Calculated properties

crystal & space group & method & result \\
\hline
MnNiP2 & Pmn21 & r²SCAN & largest on-site spin moment (sphere-integrated) 2.10 μ_B; average spin splitting within 1 eV below the valence band maximum 0.076 eV; avg. spin splitting (CBM to CBM + 1 eV) 0.082 eV; maximum current spin polarization 6 %; energy of the lowest competing magnetic order relative to the lowest altermagnetic order 6.8 meV per magnetic atom \\
K2MgNp2S6 & C2/m & r2SCAN+rVV10 & largest on-site spin moment (sphere-integrated) 2.93 μ_B \\
SrCoF5 & C2/c & r2SCAN+U & largest on-site spin moment (sphere-integrated) 3.10 μ_B; average spin splitting within 1 eV below the valence band maximum 0.019 eV; avg. spin splitting (CBM to CBM + 1 eV) 0.014 eV; energy of the lowest competing magnetic order relative to the lowest altermagnetic order 0.0 meV per magnetic atom \\
UFeGa5 & P4/mmm & r²SCAN & largest on-site spin moment (sphere-integrated) 2.26 μ_B \\
BaFe2Nb4O14 & P-1 & r2SCAN+U & largest on-site spin moment (sphere-integrated) 4.01 μ_B \\
BaInMoF6 & P-3 & r2SCAN+U & largest on-site spin moment (sphere-integrated) 1.74 μ_B \\
Fe2Ti3Nb(PO4)6 & P1 & r2SCAN+U & largest on-site spin moment (sphere-integrated) 3.51 μ_B \\
LaSc2Zn & Immm & r²SCAN & largest on-site spin moment (sphere-integrated) 0.23 μ_B \\